Simulation summary

According to harmonic transition-state theory on RPBE//rev-vdW-DF2, the surface reaction Nb(N(CH3)2)5(ads) → Nb(N(CH3)2)4(ads) + N(CH3)2(ads) on NbSi2(10-12) with Si termination (remark: an earlier saddle may be higher; the reactant is unbound in this method, so this means little) has a log10 of the forward rate coefficient in s⁻¹ at 200 °C of 0.6, a log10 of the forward rate coefficient in s⁻¹ at 300 °C of 2.3 and a log10 of the forward rate coefficient in s⁻¹ at 400 °C of 3.4. According to DFT-HSE06, O-vacancy defect near the interface of an amorphous Al2O3 film on amorphous InGa3Zn2O8 (2.6 Å into the amorphous InGa3Zn2O8 from interface 1, total charge +1, reaction: H in the O vacancy → the vacancy + H on a nearby anion) (remark: one path at one site in one model; not checked against measurements) has a ΔE‡ (forward) of 0.93 eV. According to HSE06 (partly with r2SCAN force constants) + T-matrix and Boltzmann transport, Hf on B's site in BN in F-43m (charge +1, no free-carrier scattering, 1e20 defects/cm³) (remark: the same calculation in r2SCAN missed its lab check on dopants that give free carriers; the defect's scattering is probably a little low; from a small supercell, whose images affect the defect strongly) has a relative reduction in κph (300 K) of 70 % and an excess thermal resistivity at 300 K of 2.6 m K/kW. According to DFT-r2SCAN, an O atom (bonded to 1 In and 2 Ga; 3.72 Å from the defect) at an O vacancy (charge +2; the missing O was bonded to 2 In and 1 Ga; nearest metals In at 2.0 Å, In at 2.4 Å, Ga at 2.6 Å, Ga at 3.0 Å and Ga at 3.4 Å) in amorphous 3:2:1 indium-gallium-zinc oxide (remark: not checked against measurements; a learned potential made the glass; without the cell's charged background, about 0.2 eV higher per unit of positive charge; with the core hole its sign may differ) has an initial-state chemical shift of the O 1s binding energy from its mean in the defect-free film of 0.04 eV and an O 1s binding energy shift in the initial-state approximation, relative to the same atom without the defect of -0.03 eV. At the harmonic transition-state theory on optB88-vdW//rev-vdW-DF2 level, the reaction Rh(C2H4)2(Cp)* + H* → Rh(C2H4)2* + CpH* on Rh(111) (remark: the same calculation in rev-vdW-DF2 missed its lab check on barriers; only an estimate, as no saddle converged) shows a 200 °C forward rate constant per site at unit coverages, log10(k/s⁻¹) of 4.3, a 300 °C forward rate constant per site at unit coverages, log10(k/s⁻¹) of 5.8, a 400 °C forward rate constant per site at unit coverages, log10(k/s⁻¹) of 6.9 and a log10 of the backward rate constant in site⁻¹ s⁻¹ at 300 °C and unit coverages of -5.1. According to ωB97M-V//ωB97X-D3(BJ), the gas-phase dissociative ionization e⁻ + SnH3(tBu) → SnH2(tBu) + H⁺ + 2 e⁻ (remark: not checked against measurements) has a 0 K thermochemical threshold energy of 16.65 eV. According to DFT-r2SCAN, substitutional aluminum on the zinc site adjacent to an oxygen vacancy defect (Al_Zn–Vac_O) in InGaZnO4 in P2/m (ordered-cation cell, O site, neighbours 3 In + 1 Zn, d_avg = 2.12 Å, M = 1 μB (q = +2), M = 0 μB (q = +1), metastable at q = +1) (remark: one charge is never the lowest (negative U); the pair isn't bound at some charges; such values missed their lab check) has an emission FWHM at 0 K for hole capture in charge state +1 of 0.41 eV. According to optB88-vdW//rev-vdW-DF2, the reaction SiH3Cl* → SiH2Cl* + H* on Si-terminated CoSi2(111) (remark: the same calculation in rev-vdW-DF2 missed its lab check; DFT didn't follow the whole path) has a reaction barrier measured from the adsorbed reactant of 0.39 eV and an ETS − E(gas-phase reactant) of 0.02 eV.